## AlBN2 in No. 160
PBEsol on HSE06 bands+SOC results
direction-averaged μ_e at 300 K: 268.2 cm²/Vs
300 K electron mobility parallel to the basal plane: 218.8 cm²/Vs
c-axis component of the electron mobility tensor at 300 K: 366.8 cm²/Vs
μ_p at 300 K (isotropic average): 38.85 cm²/Vs
hole mobility within the (001) plane at 300 K: 52.67 cm²/Vs
300 K hole mobility along the crystallographic c axis: 11.22 cm²/Vs

## NaYSe2 in R-3m, -1.6% biaxial strain in the (0001) plane
PBEsol on HSE06 bands+SOC results
direction-averaged μ_e at 300 K: 41.02 cm²/Vs
mean mobility of electrons parallel to the strained plane at T = 300 K: 45.07 cm²/Vs
electron mobility μ_⊥ (perpendicular to the strained plane, T = 300 K): 32.91 cm²/Vs
μ_p at 300 K (isotropic average): 37.90 cm²/Vs
average μ_h in the strain plane at 300 K: 51.35 cm²/Vs
hole mobility μ_h normal to the plane of strain at 300 K: 11.00 cm²/Vs

## zinc-blende BP in F-43m
PBEsol on HSE06 bands+SOC results
direction-averaged μ_e at 300 K: 1391 cm²/Vs
μ_p at 300 K (isotropic average): 1011 cm²/Vs
lab value: electron mobility = 40 cm²/(V s) (300 K), hole mobility = 500 cm²/(V s) (300 K, drift mobility, purest material)

## ZnGeN2 in R-3m, +1.2% biaxial strain in the (0001) plane
PBEsol on HSE06 bands+SOC results
direction-averaged μ_e at 300 K: 186.7 cm²/Vs
mean mobility of electrons parallel to the strained plane at T = 300 K: 203.1 cm²/Vs
electron mobility μ_⊥ (perpendicular to the strained plane, T = 300 K): 153.8 cm²/Vs
μ_p at 300 K (isotropic average): 61.02 cm²/Vs
average μ_h in the strain plane at 300 K: 49.78 cm²/Vs
hole mobility μ_h normal to the plane of strain at 300 K: 83.52 cm²/Vs
lab value: ZnGeN2 (phase not stated): electron mobility = 17 cm²/(V s) (298 K, Hall mobility, highest among MOCVD films on sapphire, unintentional n-type 2e18-2e19 cm-3)